First-principles data

HSE06 predicts that substitutional lanthanum on the barium site (13-fold site) in Ba<sub>5</sub>GaSi<sub>2</sub> in Fmmm (substituted fraction x = 1/20) has an electronic DOS in a window of about ±0.4 eV centered on the Fermi energy of 0.631 states/eV per atom.
PBEsol+SOC predicts that the (100) surface plane of La<sub>3</sub>Fe<sub>2</sub>B<sub>2</sub>N<sub>3</sub> in I4/mmm (3.6 Å thick layer) has a WF of 2.6 eV.
LDA gives substitutional platinum on the cobalt site (next to 8 Si) in VCo<sub>3</sub>Si<sub>5</sub> in I-4m2 (substituted fraction x = 1/12) (remark: doubtful: it includes the strain energy of another functional's geometry) a ΔE<sub>sub</sub> of 0.0 eV.
HSE06 predicts that Te substituting for Sb (site 2 of 3) in Ga3AlAsSb3 in P1 (1 in 12) (remark: doubtful) has a ΔE<sub>sub</sub> of 0.4 eV.
r2SCAN predicts that the (100) surface plane of HfZr<sub>2</sub>CN<sub>2</sub> in I4/mmm (9.7 Å thick layer) has an electronic DOS in a window of about ±0.2 eV centered on the Fermi energy of 0.390 states/eV per atom.
HISS gives the (100) surface plane of ordered In<sub>0.6</sub>Ga<sub>0.4</sub>As<sub>0.4</sub>Sb<sub>0.6</sub> in I-4m2 (8.7 Å thick layer) a calculated E<sub>gap</sub> of 1.1 eV.
SOGGA predicts that the (101) surface of Ba4Sr4Ca5 in I4/m (16.5 Å film) has an electronic DOS in a window of about ±0.2 eV centered on the Fermi energy of 1.546 states/eV per atom.
r2SCAN predicts that a neutral indium-on-palladium antisite in PdIn<sub>6</sub> in P4/mmm (Pd-rich case, periodic cell with 28 atoms) (remark: doubtful) has an E<sub>form</sub> of 1.7 eV.